DFT results

formula; case; functional; remark; result
polar orthorhombic (Pca21) Hf0.25Zr0.75O2 with Ga on 12.5% of the cation sites and compensating vacancies on 3.12% of the O sites; stress-free, one quasi-random Zr21Hf7Ga4O62 cell; PBEsol; "not checked against measurements; the polar phase is strongly distorted"; "unit-cell dimension a 5.249 angstrom; cell parameter b 5.023 angstrom; c-axis lattice constant 5.063 angstrom"
wurtzite ZnO with Na on 8.33% of the cation sites and Sc on 8.33% of the cation sites; stress-free, one quasi-random Zn40Na4Sc4O48 cell; LDA; not checked against measurements; "unit-cell dimension a 3.245 angstrom; c-axis lattice constant 5.137 angstrom"
perovskite CaTiO3 with 4 K for Ca and 4 Nb for Ti in 8 formula units; one quasi-random cell, stress-free, space group P1, pseudocubic axes a ≤ b ≤ c; PBEsol; not checked against measurements; "length of lattice vector a 3.885 angstrom; unit-cell edge length b 3.895 angstrom; c lattice parameter 3.968 angstrom; V per formula unit 60.04 Å3"
layered hexagonal (held flat) ZnS with Cd on 25% of the cation sites; stress-free, one quasi-random Zn36Cd12S48 cell; PBEsol; not checked against measurements; "unit-cell dimension a 4.045 angstrom; c-axis lattice constant 5.712 angstrom"